Calculated properties

When Bi2Mg in C2/m, monoclinic is calculated with r²SCAN+rVV10, the plasma frequency is 6.32 eV, the RMS Fermi velocity is 10.8 ×10⁵ m/s, the ρλ is 14.4 ×10⁻¹⁶ Ω m², the smallest intraband plasma frequency is 4.55 eV, the maximum plasma frequency is 7.63 eV and the ρλ along the most favorable axis is 10.6 ×10⁻¹⁶ Ω m². When Cu4AuBi in F-43m is calculated with r2SCAN, the plasma frequency is 5.73 eV, the RMS Fermi velocity is 8.75 ×10⁵ m/s and the ρλ is 14.1 ×10⁻¹⁶ Ω m². When MgIrP in P21/c is calculated with r2SCAN, the plasma frequency is 1.92 eV, the RMS Fermi velocity is 4.26 ×10⁵ m/s, the ρλ is 60.2 ×10⁻¹⁶ Ω m², the smallest intraband plasma frequency is 1.65 eV, the maximum plasma frequency is 2.29 eV and the ρλ along the most favorable axis is 44.1 ×10⁻¹⁶ Ω m². We ran r2SCAN on Hf2TaZn6 in P6/mmm and found that its plasma frequency is 3.71 eV, its RMS Fermi velocity is 3.88 ×10⁵ m/s, its ρλ is 14.8 ×10⁻¹⁶ Ω m², its smallest intraband plasma frequency is 3.23 eV, its maximum plasma frequency is 4.51 eV and its ρλ along the most favorable axis is 10.3 ×10⁻¹⁶ Ω m². When Cu5Ge2 in R-3m, rhombohedral is calculated with r2SCAN, the plasma frequency is 7.51 eV, the RMS Fermi velocity is 9.77 ×10⁵ m/s, the ρλ is 8.66 ×10⁻¹⁶ Ω m², the smallest intraband plasma frequency is 7.07 eV, the maximum plasma frequency is 7.73 eV and the ρλ along the most favorable axis is 8.23 ×10⁻¹⁶ Ω m². We ran r2SCAN on Ga2CuIr2FeHf2 in P-4m2, tetragonal and found that its plasma frequency is 3.54 eV, its RMS Fermi velocity is 3.81 ×10⁵ m/s, its ρλ is 16.3 ×10⁻¹⁶ Ω m², its smallest intraband plasma frequency is 3.50 eV, its maximum plasma frequency is 3.55 eV and its ρλ along the most favorable axis is 15.9 ×10⁻¹⁶ Ω m². We ran r2SCAN on Al8Mo2W in C2/m, monoclinic and found that its plasma frequency is 0.72 eV, its RMS Fermi velocity is 2.49 ×10⁵ m/s, its ρλ is 277 ×10⁻¹⁶ Ω m², its smallest intraband plasma frequency is 0.54 eV, its maximum plasma frequency is 0.84 eV and its ρλ along the most favorable axis is 229 ×10⁻¹⁶ Ω m². When VMn2Rh3 in Pmmm is calculated with r2SCAN, the plasma frequency is 3.65 eV, the RMS Fermi velocity is 3.56 ×10⁵ m/s, the ρλ is 14.1 ×10⁻¹⁶ Ω m², the smallest intraband plasma frequency is 2.75 eV, the maximum plasma frequency is 4.54 eV and the ρλ along the most favorable axis is 9.19 ×10⁻¹⁶ Ω m². We ran r2SCAN on In2Zr5C3 in R-3m, rhombohedral and found that its plasma frequency is 3.46 eV, its RMS Fermi velocity is 5.71 ×10⁵ m/s, its ρλ is 24.4 ×10⁻¹⁶ Ω m², its smallest intraband plasma frequency is 1.35 eV, its maximum plasma frequency is 4.13 eV and its ρλ along the most favorable axis is 17.4 ×10⁻¹⁶ Ω m². When Zn5ScY4 in P4/mmm, tetragonal is calculated with r2SCAN, the plasma frequency is 3.76 eV, the RMS Fermi velocity is 3.66 ×10⁵ m/s, the ρλ is 14.0 ×10⁻¹⁶ Ω m², the smallest intraband plasma frequency is 2.94 eV, the maximum plasma frequency is 4.11 eV and the ρλ along the most favorable axis is 12.1 ×10⁻¹⁶ Ω m². When PdBa2P3 in P2_1/c, monoclinic is calculated with r²SCAN+rVV10, the plasma frequency is 1.79 eV, the RMS Fermi velocity is 2.67 ×10⁵ m/s, the ρλ is 47.9 ×10⁻¹⁶ Ω m², the smallest intraband plasma frequency is 1.04 eV, the maximum plasma frequency is 2.29 eV and the ρλ along the most favorable axis is 32.3 ×10⁻¹⁶ Ω m². We ran r2SCAN on Pt4CrSr2Ge3 in P-4m2, tetragonal and found that its plasma frequency is 3.13 eV, its RMS Fermi velocity is 4.29 ×10⁵ m/s, its ρλ is 23.1 ×10⁻¹⁶ Ω m², its smallest intraband plasma frequency is 0.76 eV, its maximum plasma frequency is 3.79 eV and its ρλ along the most favorable axis is 15.8 ×10⁻¹⁶ Ω m². We ran r2SCAN on Sn2GaBa2 in Amm2, orthorhombic and found that its plasma frequency is 3.77 eV, its RMS Fermi velocity is 6.74 ×10⁵ m/s, its ρλ is 24.7 ×10⁻¹⁶ Ω m², its smallest intraband plasma frequency is 1.90 eV, its maximum plasma frequency is 4.51 eV and its ρλ along the most favorable axis is 16.4 ×10⁻¹⁶ Ω m². We ran r2SCAN on GaRh3La2Si4 in P-4m2, tetragonal and found that its plasma frequency is 4.20 eV, its RMS Fermi velocity is 4.88 ×10⁵ m/s, its ρλ is 14.2 ×10⁻¹⁶ Ω m², its smallest intraband plasma frequency is 2.52 eV, its maximum plasma frequency is 4.83 eV and its ρλ along the most favorable axis is 11.2 ×10⁻¹⁶ Ω m². When PtNi2Na3O6 in C2/m, monoclinic is calculated with r²SCAN+U, the plasma frequency is 1.32 eV, the RMS Fermi velocity is 1.09 ×10⁵ m/s, the ρλ is 32.9 ×10⁻¹⁶ Ω m², the smallest intraband plasma frequency is 0.94 eV, the maximum plasma frequency is 1.50 eV and the ρλ along the most favorable axis is 26.3 ×10⁻¹⁶ Ω m². We ran r2SCAN on TiV2Rh9 in P4/mmm and found that its plasma frequency is 5.30 eV, its RMS Fermi velocity is 5.16 ×10⁵ m/s, its ρλ is 9.54 ×10⁻¹⁶ Ω m², its smallest intraband plasma frequency is 5.02 eV, its maximum plasma frequency is 5.44 eV and its ρλ along the most favorable axis is 8.88 ×10⁻¹⁶ Ω m². When ReFeBa2O6 in I4/mmm, tetragonal is calculated with r²SCAN+U, the plasma frequency is 1.69 eV, the RMS Fermi velocity is 2.22 ×10⁵ m/s, the ρλ is 41.9 ×10⁻¹⁶ Ω m², the smallest intraband plasma frequency is 1.51 eV, the maximum plasma frequency is 2.02 eV and the ρλ along the most favorable axis is 29.6 ×10⁻¹⁶ Ω m². We ran r2SCAN on CoTa2P in P2_1/m, monoclinic and found that its plasma frequency is 3.12 eV, its RMS Fermi velocity is 3.43 ×10⁵ m/s, its ρλ is 18.6 ×10⁻¹⁶ Ω m², its smallest intraband plasma frequency is 2.53 eV, its maximum plasma frequency is 3.94 eV and its ρλ along the most favorable axis is 11.8 ×10⁻¹⁶ Ω m². When CuPt4 in R-3m, rhombohedral is calculated with r2SCAN, the plasma frequency is 7.27 eV, the RMS Fermi velocity is 4.91 ×10⁵ m/s, the ρλ is 5.45 ×10⁻¹⁶ Ω m², the smallest intraband plasma frequency is 5.69 eV, the maximum plasma frequency is 7.95 eV and the ρλ along the most favorable axis is 4.52 ×10⁻¹⁶ Ω m². When ZnCo5Sc6 in Immm, orthorhombic is calculated with r2SCAN, the plasma frequency is 4.07 eV, the RMS Fermi velocity is 4.70 ×10⁵ m/s, the ρλ is 15.4 ×10⁻¹⁶ Ω m², the smallest intraband plasma frequency is 3.81 eV, the maximum plasma frequency is 4.26 eV and the ρλ along the most favorable axis is 13.4 ×10⁻¹⁶ Ω m². We ran r2SCAN on Al2Pd5Ce in I4/mmm, tetragonal and found that its plasma frequency is 3.48 eV, its RMS Fermi velocity is 3.79 ×10⁵ m/s, its ρλ is 20.1 ×10⁻¹⁶ Ω m², its smallest intraband plasma frequency is 2.77 eV, its maximum plasma frequency is 3.79 eV and its ρλ along the most favorable axis is 16.7 ×10⁻¹⁶ Ω m². When Ir3Co3Nb2 in Pmmm, orthorhombic is calculated with r2SCAN, the plasma frequency is 3.37 eV, the RMS Fermi velocity is 3.20 ×10⁵ m/s, the ρλ is 15.5 ×10⁻¹⁶ Ω m², the smallest intraband plasma frequency is 2.86 eV, the maximum plasma frequency is 4.14 eV and the ρλ along the most favorable axis is 9.62 ×10⁻¹⁶ Ω m². When Ag2Au3Zn4 in C2/m is calculated with r2SCAN, the plasma frequency is 8.31 eV, the RMS Fermi velocity is 13.0 ×10⁵ m/s, the ρλ is 9.59 ×10⁻¹⁶ Ω m², the smallest intraband plasma frequency is 7.41 eV, the maximum plasma frequency is 8.74 eV and the ρλ along the most favorable axis is 8.83 ×10⁻¹⁶ Ω m². We ran r2SCAN on IrLa in P6_3/mmc, hexagonal and found that its plasma frequency is 3.33 eV, its RMS Fermi velocity is 5.50 ×10⁵ m/s, its ρλ is 26.6 ×10⁻¹⁶ Ω m², its smallest intraband plasma frequency is 3.19 eV, its maximum plasma frequency is 3.58 eV and its ρλ along the most favorable axis is 23.6 ×10⁻¹⁶ Ω m².